With r²SCAN, we obtain for a neutral Nb antisite on the Ir site in IrNb8 (space group #69) (36-atom cell) a density of states within about 0.4 eV of the Fermi level of 0.973 states/eV per atom. With GGA-PBEsol, we obtain for Sn4Pd2Sb (space group #166) a density of states within about 0.4 eV of the Fermi level of 0.447 states/eV per atom. With GGA-PBEsol, we obtain for a neutral Mn antisite on the Pd site in Al2PdMn (space group #123) (32-atom cell) a density of states within about 0.4 eV of the Fermi level of 0.520 states/eV per atom, a spin polarisation near the Fermi level of -41.58 %, a net spin moment of the cell of 17.82 μB and a largest spin moment on one atom of 2.078 μB. With GAM, we obtain for ordered W0.25Mo0.75P1.5Sb0.25As0.25 (space group #8) a density of states within about 0.4 eV of the Fermi level of 0.209 states/eV per atom and an energy of mixing from WMo3P6As2 and WMo3P6Sb2 in the Cm structure of 1.424 meV/atom. Calculations on VMo2WSe8 (space group #25) with r²SCAN+rVV10 yield a density of states within about 0.4 eV of the Fermi level of 0.322 states/eV per atom. Calculations on a neutral Pd vacancy in PdCoCaGe2 (space group #119) (25-atom cell) with r²SCAN+rVV10 yield a density of states within about 0.4 eV of the Fermi level of 0.509 states/eV per atom, a spin polarisation near the Fermi level of -4.14 %, a net spin moment of the cell of 4.745 μB and a largest spin moment on one atom of 1.312 μB. With HSE, we obtain for a neutral Mg-on-Ni antisite in MgRh2Ni (space group I-4m2) (32-atom cell) a density of states within about 0.4 eV of the Fermi level of 0.563 states/eV per atom. With SG4, we obtain for Bi substituting for Zr (site 2 of 4) in Zr5Te6 (space group P-3m1) (1 in 15) a density of states within about 0.4 eV of the Fermi level of 0.583 states/eV per atom. With HISS, we obtain for Zn substituting for Mg (site 3 of 3) in Mg5In (space group C2/m) (1 in 45) (remark: doubtful) a density of states within about 0.4 eV of the Fermi level of 0.322 states/eV per atom. Calculations on Ag3Pt (space group #221) with SCAN yield a density of states within about 0.4 eV of the Fermi level of 0.323 states/eV per atom. With rev-vdW-DF2, we obtain for BaCaNi2Si2 (space group P4mm) a density of states within about 0.4 eV of the Fermi level of 0.707 states/eV per atom. With GGA-PBEsol, we obtain for an In atom occupying a vanadium lattice site in L12 Ir3V (1 in 8) a density of states within about 0.4 eV of the Fermi level of 0.630 states/eV per atom. With r²SCAN, we obtain for Al3NiPtRh (space group #99) a density of states within about 0.4 eV of the Fermi level of 0.373 states/eV per atom. Calculations on a neutral La vacancy in LaRhGa (space group P63/mmc) (24-atom cell) with HSE (remark: doubtful: the average over energy may be far from the value at the Fermi level itself, and can even change the other way) yield a density of states within about 0.4 eV of the Fermi level of 0.576 states/eV per atom. With TM, we obtain for a neutral Ag interstitial in SnAgAu6 (space group #187) (24-atom cell) a density of states within about 0.4 eV of the Fermi level of 0.272 states/eV per atom. With r²SCAN, we obtain for Hf2Ti5C2N5 (space group #2) a density of states within about 0.4 eV of the Fermi level of 0.315 states/eV per atom. Calculations on V3MnGa2C2 (space group P3m1) with LDA yield a density of states within about 0.4 eV of the Fermi level of 0.692 states/eV per atom, a spin polarisation near the Fermi level of 11.03 % and a largest spin moment on one atom of 1.248 μB. Calculations on a neutral Ir interstitial in Y2IrRh3Ge4 (space group P-4m2) (30-atom cell) with LDA yield a density of states within about 0.4 eV of the Fermi level of 0.451 states/eV per atom. With r²SCAN+D3(BJ)-ATM, we obtain for a neutral Mo antisite on the W site (site 1 of 3) in MoW3TaN5 (space group #156) (40-atom cell) a density of states within about 0.4 eV of the Fermi level of 0.448 states/eV per atom. With SOGGA, we obtain for ordered PdPtSi0.25Ge0.75 (space group #107) a density of states within about 0.4 eV of the Fermi level of 0.192 states/eV per atom and an energy of mixing from PdPtGe and PdPtSi in the P4/nmm structure of 1.362 meV/atom. With r²SCAN+rVV10, we obtain for VNb2TaN4 (space group #187) a density of states within about 0.4 eV of the Fermi level of 0.138 states/eV per atom. With MVS, we obtain for an O atom occupying a N lattice site (site 1 of 7) in Nb4Ta3N7 (space group #38) (7.14% O) a density of states within about 0.4 eV of the Fermi level of 0.142 states/eV per atom. With GGA-PBEsol, we obtain for elpasolite YbNaCs2Cl6 a density of states within about 0.4 eV of the Fermi level of 1.887 states/eV per atom. With HSE, we obtain for a neutral Rh vacancy in AuRh2Y5 (space group #69) (32-atom cell) a density of states within about 0.4 eV of the Fermi level of 0.727 states/eV per atom.